formula; space group; system; theory; remark; result; expt.
Co3Cu; No. 166; (11-20) slab, 3.7 Å thick film; r2SCAN meta-GGA; doubtful; spin polarization near the Fermi level -65.19 %; -
InGaAl5P7; No. 160; neutral P-on-Al antisite (P_Al) (site 3 of 5), calculated in a cell of 42 atoms; HSE06 hybrid DFT; -; "calculated maximum bandgap in the neighbourhood of the Fermi energy 0.636 eV; calculated E_LUMO − E_HOMO 0.288 eV"; -
Y5PtSe4; No. 69; Te atom occupying a Se lattice site (Te_Se) (site 1 of 2), 1 of 12 replaced; PET-OMAD-S (machine-learned potential); -; energy of substitution 1.27 eV; -
Ga8P5As3; No. 160; neutral P vacancy defect (Vac_P) (site 4 of 5), 48-atom supercell, elemental reference states; r2SCAN meta-GGA; -; E_f 3.92 eV; -
Sc3Pd2Cu; P-3m1; -; HSE06 hybrid DFT; doubtful: it includes the strain energy of another functional's geometry; formation energy per atom -0.80 eV per atom; -
Fe5Co3B4; No. 8; Mn atom occupying a Fe lattice site (Mn_Fe) (site 4 of 5), 1 of 15 replaced; r2SCAN meta-GGA; -; energy of substitution 0.00 eV; -
La2Pt2In; No. 127; -; DFT (PBEsol); -; electronic DOS in a window of about ±0.4 eV centered on the Fermi energy 0.621 states/eV per atom; -
PbTe3; No. 123; -; DFT (PBEsol); -; electronic DOS in a window of about ±0.4 eV centered on the Fermi energy 0.446 states/eV per atom; -
PtAg3; No. 139; (100) slab, 4.0 Å thick film; HSE12s+SOC; doubtful: it includes the strain energy of another functional's geometry; surface energy γ 1.03 J/m^2; -
Ca2Zn3InGa4; P-4m2; neutral H interstitial, 30-atom cell, from the pure elements; HSE06 hybrid DFT; doubtful: it includes the strain energy of another functional's geometry; E_f 0.41 eV; -
Ca2BiTaO6; R-3; Zr substituting for Bi, 1 in 4; HSE06 hybrid DFT; doubtful: the moment doesn't fit the electron count, so bands are partly filled on this k-mesh; "calculated maximum bandgap in the neighbourhood of the Fermi energy 3.013 eV; calculated E_LUMO − E_HOMO 0.000 eV; net spin magnetic moment per cell 0.750 Bohr magnetons; maximum local spin moment 0.062 Bohr magnetons"; -
TaIrZn2; No. 119; (100) slab, 10.4 Å thick film; vdW-DF-C09; -; E_vac − EF 4.24 eV; -
TiNb6Ga; No. 38; -; r2SCAN meta-GGA; -; "cell length a 3.382 Å; unit-cell edge length b 9.070 Å; c 9.152 Å"; -
ZnInNO; No. 29; (100) slab, 11.7 Å thick film; HSE06 hybrid DFT; -; CBM depth below vacuum 4.52 eV; -
RbKAuSb; Ama2; neutral K-on-Au antisite, 32-atom cell; r2SCAN meta-GGA; -; "calculated maximum bandgap in the neighbourhood of the Fermi energy 0.849 eV; calculated E_LUMO − E_HOMO 0.849 eV"; -
Co2PdNi6; C2/m; -; DFT (PBEsol); -; "cell length a 7.888 Å; unit-cell edge length b 3.503 Å; c 7.496 Å; mass per unit volume 9.741 g/cm³; average nearest-neighbor distance 2.439 Å; interaxial angle β in the conventional cell 108.4 deg"; -
CeCu2Si2; No. 139; -; r2SCAN meta-GGA; -; "cell length a 4.066 Å; c 9.748 Å; mass per unit volume 6.662 g/cm³; average nearest-neighbor distance 2.522 Å; minimum atomic pair distance r_min 2.360 Å"; a = 4.1, c = 9.924 Å (ThCr2Si2 type, powder, 300 K, X-ray diffraction)
Ti3WIr2; No. 123; -; DFT (PBEsol); -; compression modulus 231 GPa; -
CsCl-type SmTl; -; (110) slab, 8.2 Å thick film; DFT (PBEsol); doubtful: the cells may differ in a second way, such as a distortion that only some of them made, so their differences needn't come from the stated change; "average nearest-neighbor distance 3.334 Å; slab thickness between the outermost nuclei 5.455 Å; minimum atomic pair distance r_min 3.322 Å"; -
YCoSn; No. 62; (100) slab, 3.6 Å thick film; r2SCAN+rVV10; -; IP 3.48 eV; -
Sb2S3 (antimony trisulfide); No. 11; sheet, 3 ML; rVV10; -; hole effective mass (harmonic mean over directions) 0.723 mₑ; -
SrCu4Sn; No. 216; Fe atom occupying a Cu lattice site (Fe_Cu), 1 of 16 replaced; PBEsol+DMFT; -; "largest lasting magnetic moment of any d shell in the paramagnetic regime 2.727 Bohr magnetons; highest instantaneous on-site magnetic moment of the d electrons 2.820 Bohr magnetons"; -
MnGaGe; No. 129; Zr atom occupying a Mn lattice site (Zr_Mn), 12.5% Zr doping; r2SCAN meta-GGA; -; "cell length a 4.054 Å; c 6.018 Å; average nearest-neighbor distance at the 12-coordinate dopant site 2.820 Å; relative change in volume per atom 4.092 %"; -
Mg5Ag6Al; C2/m; neutral Mg-on-Ag antisite (next to 6 Ag, 2 Al and 6 Mg), 24-atom cell; r2SCAN meta-GGA; -; electronic DOS in a window of about ±0.4 eV centered on the Fermi energy 0.261 states/eV per atom; -
Mg2NiAg; P4/mmm; Zn substituting for Ag, 1 in 8; DFT (PBEsol); -; electronic DOS in a window of about ±0.4 eV centered on the Fermi energy 0.419 states/eV per atom; -
ScRhNi2B; No. 123; -; DFT (PBEsol); -; electronic DOS in a window of about ±0.4 eV centered on the Fermi energy 0.617 states/eV per atom; -
In5Ga3Te3Se5; No. 1; neutral Te vacancy defect (Vac_Te) (site 3 of 3), calculated in a cell of 32 atoms; r2SCAN+D3(BJ); -; "average outward displacement of the defect's nearest neighbors -0.149 Å; largest displacement of a host atom 0.599 Å"; -
orthorhombic barium metasilicate; -; -; TPSSh; -; "calculated maximum bandgap in the neighbourhood of the Fermi energy 5.966 eV; calculated E_LUMO − E_HOMO 5.966 eV"; -
In5PAsSb3; Imm2; neutral In vacancy (site 3 of 5), 30-atom cell, from the pure elements; HSE06 hybrid DFT; doubtful: it includes the strain energy of another functional's geometry; E_f 3.10 eV; -
VP2O7; No. 1; S atom occupying an O lattice site (S_O) (site 2 of 4), 1 of 28 replaced; r2SCAN+rVV10; -; "net spin magnetic moment per cell 4 Bohr magnetons; maximum local spin moment 0.793 Bohr magnetons"; -
BeAg2SnTe2S2; No. 5; -; r2SCANh; -; calculated band-gap energy 1.42 eV; -
epsilon-indium monoselenide; -; Au atom occupying a Se lattice site (Au_Se) (site 1 of 2), 1 of 16 replaced; vdW-DF-C09; doubtful: the moment doesn't fit the electron count, so bands are partly filled on this k-mesh; "net spin magnetic moment per cell 0.895 Bohr magnetons; maximum local spin moment 0.166 Bohr magnetons"; -